Calculated properties

DFT-PBEsol gives InScZnO4 (space group R3m) (+1.5% uniaxial strain along [1-100]) a reciprocal of the direction-averaged inverse hole effective mass of 1.970 m_e, an energy difference ΔE with respect to the unstrained lattice of 1.092 meV/atom and an applied uniaxial stress (σ > 0 for tension) of 2.051 GPa.

DFT-PBE predicts that KInSe2 (space group #122) (+1% biaxial strain in the (001) plane) has a reciprocal of the direction-averaged inverse hole effective mass of 0.632 m_e, an energy difference ΔE with respect to the unstrained lattice of 0.725 meV/atom and a mean biaxial stress (tension positive) of 0.337 GPa.